Q: What does LAK + Landauer transport give for N in the Σ = 5 (310) symmetric tilt boundary of fcc Ir, tilt axis [001] (solute in interstitial positions, 4.28 per nm² of boundary area) (remark: the same calculation in r2SCAN missed its lab check on pure metals' clean boundaries; the solute changed the boundary's structure; the functionals differ widely on the added resistance; may not be converged)?
A: The excess specific resistance relative to the clean boundary is -0.002 fΩ m², the RA is 0.818 fΩ m², the electron reflection coefficient R (mean) is 62.2 % and the area-normalized Landauer conductance is 0.7612 ×10¹⁵ S/m².

Task: estimate the r2SCAN + Landauer transport result for the bcc Mo Σ13(431)[-111] symmetric tilt GB with Ru solute (dopant on Mo site, 0.99 dopant atoms/nm²) (remark: this method missed its lab check on pure metals' clean boundaries; may not be converged).
Answer: excess specific resistance relative to the clean boundary 0.009 fΩ m², RA 0.819 fΩ m², electron reflection coefficient R (mean) 49.3 % and area-normalized Landauer conductance 0.6012 ×10¹⁵ S/m²

Q: What does PBEsol + Landauer transport give for F at the asymmetric 104° grain boundary (2 -3 5)/(-1 0 -1) in MnP-type NiSi (lowest-energy configuration from the search, coverage 3.16 nm⁻²) (remark: the same calculation in r2SCAN missed its lab check on pure metals' clean boundaries; the solute changed the boundary's structure; may depend on the cell's size; may not be converged)?
A: The excess specific resistance relative to the clean boundary is 0.23 fΩ m², the RA is 2.08 fΩ m², the electron reflection coefficient R (mean), (2 -3 5) side incidence is 54.1 %, the electron reflection coefficient R (mean), (-1 0 -1) side incidence is 57.6 % and the area-normalized Landauer conductance is 0.2680 ×10¹⁵ S/m².

Task: estimate the r2SCAN + Landauer transport result for S at the asymmetric 60° grain boundary (-9 3 4)/(-5 -1 20) in C11b MoSi2 (lowest-energy configuration from the search, coverage 3.32 nm⁻²) (remark: this method missed its lab check on pure metals' clean boundaries; the solute changed the boundary's structure; a lower structure may exist; sensitive to the cell, as the crystal has few channels).
Answer: excess specific resistance relative to the clean boundary 18.2 fΩ m², RA 39.2 fΩ m², electron reflection coefficient R (mean), (-9 3 4) side incidence 81.9 %, electron reflection coefficient R (mean), (-5 -1 20) side incidence 84.6 % and area-normalized Landauer conductance 0.02122 ×10¹⁵ S/m²

Task: estimate the r2SCAN + Landauer transport result for Cl in fcc Cu (at the Σ7 (321)[-111] STGB) (dopant on Cu site, 4.18 dopant atoms/nm²) (remark: this method missed its lab check on pure metals' clean boundaries; the solute changed the boundary's structure; may not be converged).
Answer: excess specific resistance relative to the clean boundary 0.904 fΩ m², RA 1.06 fΩ m², electron reflection coefficient R (mean) 54.8 % and area-normalized Landauer conductance 0.5169 ×10¹⁵ S/m²

Task: estimate the r2SCAN + Landauer transport result for interstitial S at the asymmetric 70° grain boundary (10 -6 -4 1)/(8 -6 -2 -9) in hcp Ru (site ranked 25 of 76 from the most stable by a learned potential, 0.99 solute atoms per nm²) (remark: this method missed its lab check on pure metals' clean boundaries).
Answer: excess specific resistance relative to the clean boundary 0.095 fΩ m², RA 0.855 fΩ m², electron reflection coefficient R (mean), (10 -6 -4 1) side incidence 54.7 %, electron reflection coefficient R (mean), (8 -6 -2 -9) side incidence 60.1 % and area-normalized Landauer conductance 0.6718 ×10¹⁵ S/m²

Task: estimate the PBEsol + Landauer transport result for C at the Σ11 STGB (boundary plane (113), tilt axis [1-10]) in fcc Rh (solute in interstitial positions, 8.35 per nm² of boundary area) (remark: the same calculation in r2SCAN missed its lab check on pure metals' clean boundaries).
Answer: excess specific resistance relative to the clean boundary 0.23 fΩ m², RA 0.431 fΩ m², electron reflection coefficient R (mean) 50.2 % and area-normalized Landauer conductance 1.165 ×10¹⁵ S/m²

Q: What does LAK + Landauer transport give for an B interstitial at the Σ3 (111)[1-10] symmetric tilt grain boundary of CsCl-type NiAl (7.04 solutes per nm² of boundary) (remark: the same calculation in r2SCAN missed its lab check on pure metals' clean boundaries; the solute changed the boundary's structure; may not be converged)?
A: The excess specific resistance relative to the clean boundary is 0.451 fΩ m², the RA is 1.17 fΩ m², the electron reflection coefficient R (mean) is 55.8 % and the area-normalized Landauer conductance is 0.4770 ×10¹⁵ S/m².